First-principles data

| crystal | method | result | observed |
|---|---|---|---|
| w-BN | PET-OMAD-S (machine-learned potential) | elastic constant C44 313.9 GPa; Poisson's ratio (Hill average) 0.129; Vickers hardness (empirical estimate) 54.45 GPa; longitudinal speed of sound in a polycrystal 15.53 km/s; transverse speed of sound in a polycrystal 10.14 km/s; elastic Debye temperature 1834 K | Knoop hardness = 3400 kgf/mm² (wurtzite), longitudinal speed of sound = 16000 m/s (wurtzite, orientational average, inelastic X-ray scattering), transverse speed of sound = 11450 m/s, or 11.45 km/s (wurtzite, orientational average, inelastic X-ray scattering), Debye temperature = 1460 K (w-BN (wurtzite)); BN (cubic, F-43m): Poisson's ratio = 0.12 |
| hexagonal TaB2 | PBE | resistivity times mean free path, ρλ (in the basal plane) 5.775 10⁻¹⁶ Ω m²; resistivity times mean free path, ρλ (along c) 5.545 10⁻¹⁶ Ω m² | - |